Calculated properties

Task: estimate the r²SCAN+rVV10 result for C₁₂H₂₄Br₈Fe₂N₂₄Zn (P3̄).
Answer: ⟨q_Bader⟩(Zn) 1.35 e, ⟨q_Bader⟩(Fe) 1.36 e, ⟨q_Bader⟩(C) 0.71 e, ⟨q_Bader⟩(N) -0.46 e, ⟨q_Bader⟩(H) 0.12 e and ⟨q_Bader⟩(Br) -0.54 e

Task: estimate the r²SCAN+rVV10 result for Sr(OH)Br·4H₂O (P1̄).
Answer: ⟨q_Bader⟩(Sr) 1.69 e, ⟨q_Bader⟩(O) -1.28 e, ⟨q_Bader⟩(H) 0.61 e and ⟨q_Bader⟩(Br) -0.76 e

Q: What does DFT-r2SCAN give for Ga₁₀PdSr₂ (I4/mmm)?
A: The ⟨q_Bader⟩(Sr) is 1.37 e, the ⟨q_Bader⟩(Pd) is -0.93 e and the ⟨q_Bader⟩(Ga) is -0.18 e.

Q: What does r²SCAN+U give for MoCrF₅ (P2₁/c)?
A: The ⟨q_Bader⟩(Cr) is 1.63 e, the ⟨q_Bader⟩(Mo) is 2.19 e and the ⟨q_Bader⟩(F) is -0.76 e.

Q: What does DFT-r2SCAN give for G-phase Al₁₂Mn?
A: The ⟨q_Bader⟩(Mn) is -1.97 e and the ⟨q_Bader⟩(Al) is 0.16 e.

Task: estimate the DFT-r2SCAN result for Sn₃Au₄Ba₂Sb (P4̄m2).
Answer: ⟨q_Bader⟩(Ba) 1.33 e, ⟨q_Bader⟩(Au) -0.92 e, ⟨q_Bader⟩(Sn) 0.33 e and ⟨q_Bader⟩(Sb) 0.01 e

Q: What does DFT-r2SCAN give for K2Zr2O5 (Pnna)?
A: The ⟨q_Bader⟩(K) is 0.84 e, the ⟨q_Bader⟩(Zr) is 2.62 e and the ⟨q_Bader⟩(O) is -1.39 e.

Task: estimate the DFT-r2SCAN result for Pd₄MgCa₃ (P4/mmm).
Answer: ⟨q_Bader⟩(Ca) 1.32 e, ⟨q_Bader⟩(Mg) 1.56 e and ⟨q_Bader⟩(Pd) -1.38 e

Task: estimate the DFT-r2SCAN result for Ga₃Ni (Cmcm).
Answer: ⟨q_Bader⟩(Ni) -0.61 e and ⟨q_Bader⟩(Ga) 0.20 e

Task: estimate the r²SCAN+U result for Y2Be2FeSi2O10 (P21/c).
Answer: ⟨q_Bader⟩(Y) 2.32 e, ⟨q_Bader⟩(Be) 1.76 e, ⟨q_Bader⟩(Fe) 1.45 e, ⟨q_Bader⟩(Si) 3.32 e and ⟨q_Bader⟩(O) -1.62 e

Q: What does DFT-r2SCAN give for BiSn₂Au₄Sb (I4/mmm)?
A: The ⟨q_Bader⟩(Au) is -0.67 e, the ⟨q_Bader⟩(Sn) is 0.75 e, the ⟨q_Bader⟩(Bi) is 0.65 e and the ⟨q_Bader⟩(Sb) is 0.54 e.

Task: estimate the DFT-r2SCAN result for PdMgDy (P6̄2m).
Answer: ⟨q_Bader⟩(Dy) 1.43 e, ⟨q_Bader⟩(Mg) 1.35 e and ⟨q_Bader⟩(Pd) -2.78 e

Task: estimate the DFT-r2SCAN result for wurtzite-derived Zn₂PN₃.
Answer: ⟨q_Bader⟩(Zn) 1.17 e, ⟨q_Bader⟩(P) 3.53 e and ⟨q_Bader⟩(N) -1.96 e

Task: estimate the r²SCAN+rVV10 result for Na₂AsI₅ (Cm).
Answer: ⟨q_Bader⟩(Na) 0.87 e, ⟨q_Bader⟩(As) 0.62 e and ⟨q_Bader⟩(I) -0.47 e

Task: estimate the DFT-r2SCAN result for CuLu₂RbSe₃S (Cmcm).
Answer: ⟨q_Bader⟩(Rb) 0.80 e, ⟨q_Bader⟩(Lu) 1.94 e, ⟨q_Bader⟩(Cu) 0.40 e, ⟨q_Bader⟩(Se) -1.28 e and ⟨q_Bader⟩(S) -1.22 e

Task: estimate the DFT-r2SCAN result for Mo₂WV (P4/mmm).
Answer: ⟨q_Bader⟩(V) 0.77 e, ⟨q_Bader⟩(W) -0.27 e and ⟨q_Bader⟩(Mo) -0.25 e

Q: What does DFT-r2SCAN give for PdIrCaSi₂ (I4̄m2)?
A: The ⟨q_Bader⟩(Ca) is 1.42 e, the ⟨q_Bader⟩(Ir) is -1.55 e, the ⟨q_Bader⟩(Pd) is -0.76 e and the ⟨q_Bader⟩(Si) is 0.45 e.

Task: estimate the r²SCAN+rVV10 result for Sn₃Br₅F (C2/m).
Answer: ⟨q_Bader⟩(Sn) 1.28 e, ⟨q_Bader⟩(Br) -0.61 e and ⟨q_Bader⟩(F) -0.81 e

Task: estimate the DFT-r2SCAN result for TiAgO₃ (P1̄).
Answer: ⟨q_Bader⟩(Ag) 0.98 e, ⟨q_Bader⟩(Ti) 2.32 e and ⟨q_Bader⟩(O) -1.10 e

Task: estimate the DFT-r2SCAN result for Y3Ru2 (P63/m).
Answer: ⟨q_Bader⟩(Y) 1.42 e and ⟨q_Bader⟩(Ru) -2.14 e

Task: estimate the r²SCAN+rVV10 result for Eu₃AsSe₂ (Immm).
Answer: ⟨q_Bader⟩(Eu) 1.51 e, ⟨q_Bader⟩(As) -1.73 e and ⟨q_Bader⟩(Se) -1.40 e

Task: estimate the DFT-r2SCAN result for PdTi₁₀Sb₅ (I422).
Answer: ⟨q_Bader⟩(Ti) 0.99 e, ⟨q_Bader⟩(Pd) -1.74 e and ⟨q_Bader⟩(Sb) -1.63 e

Q: What does DFT-r2SCAN give for AlPd₆Ti (P4/mmm)?
A: The ⟨q_Bader⟩(Ti) is 1.60 e, the ⟨q_Bader⟩(Pd) is -0.54 e and the ⟨q_Bader⟩(Al) is 1.66 e.

Q: What does DFT-r2SCAN give for CdAg₄Ge₂S₇ (Cc)?
A: The ⟨q_Bader⟩(Ag) is 0.45 e, the ⟨q_Bader⟩(Cd) is 0.96 e, the ⟨q_Bader⟩(Ge) is 1.42 e and the ⟨q_Bader⟩(S) is -0.80 e.

Q: What does DFT-r2SCAN give for Sr2Pt4AuSn3 (P-4m2)?
A: The ⟨q_Bader⟩(Sr) is 1.47 e, the ⟨q_Bader⟩(Pt) is -1.07 e, the ⟨q_Bader⟩(Au) is -0.43 e and the ⟨q_Bader⟩(Sn) is 0.59 e.

Q: What does DFT-r2SCAN give for Gd5O4(SeO3)2Br3 (C2/m)?
A: The ⟨q_Bader⟩(Gd) is 2.17 e, the ⟨q_Bader⟩(Se) is 2.11 e, the ⟨q_Bader⟩(Br) is -0.73 e and the ⟨q_Bader⟩(O) is -1.29 e.

Q: What does r²SCAN+rVV10 give for HfGaLiBr₆ (P3̄1c)?
A: The ⟨q_Bader⟩(Li) is 0.91 e, the ⟨q_Bader⟩(Ga) is 0.72 e, the ⟨q_Bader⟩(Hf) is 2.32 e and the ⟨q_Bader⟩(Br) is -0.66 e.

Q: What does DFT-r2SCAN give for Zn₂CoZr (Cmcm)?
A: The ⟨q_Bader⟩(Zr) is 1.46 e, the ⟨q_Bader⟩(Co) is -0.83 e and the ⟨q_Bader⟩(Zn) is -0.31 e.

Q: What does DFT-r2SCAN give for SnZn₅Ca₂ (Cmcm)?
A: The ⟨q_Bader⟩(Ca) is 1.38 e, the ⟨q_Bader⟩(Zn) is -0.33 e and the ⟨q_Bader⟩(Sn) is -1.09 e.

Q: What does DFT-r2SCAN give for V5Ru6Zn (Cmmm)?
A: The ⟨q_Bader⟩(V) is 1.14 e, the ⟨q_Bader⟩(Ru) is -0.99 e and the ⟨q_Bader⟩(Zn) is 0.23 e.

Task: estimate the DFT-r2SCAN result for NiHoGe (Pnma).
Answer: ⟨q_Bader⟩(Ho) 1.56 e, ⟨q_Bader⟩(Ni) -0.66 e and ⟨q_Bader⟩(Ge) -0.91 e

Q: What does DFT-r2SCAN give for AlGa₂V₆ (P1̄)?
A: The ⟨q_Bader⟩(V) is 0.26 e, the ⟨q_Bader⟩(Ga) is -0.72 e and the ⟨q_Bader⟩(Al) is -0.13 e.